| Compound | Space group | System | Method | Remark | Result | measured |
|---|---|---|---|---|---|---|
| MnVBi2 | P-3m1 | (11-20) surface, 6.3 Å film | DFT-PBE | - | DOS within ~0.2 eV of E<sub>F</sub> 0.896 states/eV per atom; spin polarization ratio near the Fermi energy 34.44 %; largest atomic spin magnetic moment 3.693 Bohr magnetons | - |
| hexagonal TaMoS<sub>4</sub> (tantalum molybdenum sulfide) | P-6m2, No. 187 | arsenic substitutional on sulfur (As<sub>S</sub>) (next to 3 Ta), 6.25% As | DFT-PBE | - | DOS within ~0.4 eV of E<sub>F</sub> 0.365 states/eV per atom | - |
| tetragonal BaPbHf<sub>2</sub>O<sub>6</sub> (barium lead hafnium oxide) | P4/mmm, No. 123 | - | MACE-MPA-0+D3(BJ) (machine-learned potential) | - | average volume per atom 14.4 Å³/atom | - |
| Nb2WCN2 | P3m1 | - | DFT-PBE | - | wavenumber of the lowest-lying optical phonon at the Brillouin zone centre (negative if imaginary) 149.3 1/cm | - |
| monoclinic intermetallic PtAu<sub>3</sub> | C2/m, No. 12 | (010) slab, 4.3 Å film | DFT-PBEsol | - | work function 5.25 eV | - |
| rhombohedral Bi<sub>2</sub>Te<sub>3</sub> (bismuth telluride) | R-3m, No. 166 | 2D slab, 2 layers | HSE06@PBE | - | E<sub>vac</sub> − E<sub>CBM</sub> 4.23 eV | Bi2Te3 (R-3m): electron affinity 5.2 eV |
| SnSi3Ge2N8 | Pm | - | DFT-r2SCAN | - | D<sub>calc</sub> 4.578 g/cm³; mean NN distance 1.772 Å; a 7.860 Å; cell parameter along the b axis 3.042 Å; lattice constant c 8.005 Å; cell angle beta (conventional cell) 119.3 ° | - |
| PdAuSn8 | C2 | Sb substituting for Sn (site 2 of 2), 1 in 24 | DFT-PBEsol | - | substitution energy E<sub>sub</sub> 0.19 eV | - |
| MgZn2O3 | P3m1 | (11-20) surface, 8.1 Å film | PBE+D3(BJ) | doubtful: it includes the strain energy of another functional's geometry | surface energy σ 1.43 J/m2 | - |
| monoclinic Zn<sub>2</sub>SiGeN<sub>4</sub> | P2<sub>1</sub>, No. 4 | - | DFT-PBE | - | highest zone-center phonon frequency of the computed cell 831.7 1/cm; formation energy referenced to the P21/c phases of ZnGeN<sub>2</sub> and ZnSiN<sub>2</sub> 2.793 meV atom⁻¹ | - |
| trigonal Sn<sub>3</sub>GeSe<sub>8</sub> | P-3m1, No. 164 | 2D slab, 1 layer | DFT (LDA) | - | E<sub>vac</sub> − E<sub>CBM</sub> 5.59 eV | - |
| orthorhombic In<sub>2</sub>Ga<sub>2</sub>Te<sub>3</sub>Se | Fmm2, No. 42 | - | PET-OMAD-S (machine-learned potential) | - | average volume per atom 27.6 Å³/atom | - |
| orthorhombic Zr<sub>3</sub>HfSe<sub>8</sub> (zirconium hafnium selenide) | Pmm2, No. 25 | - | HSE06@PBE | - | calculated bandgap energy 1.47 eV | - |
| orthorhombic WFeCo<sub>2</sub>P<sub>2</sub> (tungsten iron cobalt phosphide) | Pmn2<sub>1</sub>, No. 31 | (100) slab, 5.4 Å film | DFT-PBEsol | - | mean NN distance 2.219 Å; distance between the top and bottom atomic planes of the slab 4.120 Å; shortest interatomic distance d<sub>min</sub> 2.128 Å | - |
| orthorhombic Cd<sub>2</sub>Hg<sub>3</sub>SeTe<sub>4</sub> | Imm2, No. 44 | - | Stillinger-Weber (force field) | - | isotropic shear modulus μ (Hill approximation) 17.03 GPa; E<sub>VRH</sub> 45.23 GPa; Poisson's ratio from the Hill-averaged bulk and shear moduli 0.328; v<sub>L</sub> (polycrystal) 3.038 km/s; transverse sound velocity v<sub>t</sub> of the polycrystalline aggregate 1.537 km/s; Debye characteristic temperature from elastic data 160.6 K | - |
| tetragonal InAl<sub>2</sub>As<sub>3</sub> (indium aluminum arsenide) | I-4m2, No. 119 | - | DFT-PBEsol | - | highest zone-center phonon frequency of the computed cell 367.5 1/cm | - |
| Pb3SeTe2 | P-3m1 | (10-10) surface, 11.8 Å film | DFT-PBE | - | surface energy σ 0.33 J/m2 | - |
| orthorhombic TaNbN<sub>2</sub> (tantalum niobium nitride) | Imm2, No. 44 | (100) slab, 7.3 Å film | DFT-PBE | - | DOS within ~0.2 eV of E<sub>F</sub> 0.496 states/eV per atom | - |
| orthorhombic intermetallic Ni<sub>2</sub>Cu<sub>3</sub> | Immm, No. 71 | (001) slab, 18.6 Å film | DFT-PBEsol | - | surface energy σ 2.03 J/m2 | - |
| monoclinic WMoS<sub>2</sub>Se<sub>2</sub> | Cm, No. 8 | 2D slab, 2 layers | PET-OMAD-S+D3(BJ) (machine-learned potential) | - | cleaving energy 0.90 J/m2 | - |
| tetragonal CaC<sub>2</sub> | - | (110) slab, 16.2 Å film | LAK | - | E<sub>vac</sub> − E<sub>CBM</sub> 3.31 eV | - |
| ZrTiSi4 | P2/c | - | DFT-r2SCAN | - | average volume per atom 15.3 Å³/atom | - |
| Sn2Si2SSe7 | P1 | - | PET-MAD-S 1.6 (machine-learned potential) | - | bulk modulus B 21 GPa | - |
| rhombohedral InGa<sub>5</sub>N<sub>6</sub> (indium gallium nitride) | R3, No. 146 | silicon substitutional on gallium (Si<sub>Ga</sub>) (site 3 of 3), 1 in 10 | DFT-PBEsol | - | a 5.608 Å; lattice constant c 15.76 Å; mean dopant–neighbour distance over the 4 closest atoms 1.778 Å; per-atom volume change ΔV/V<sub>0</sub> -0.476 % | - |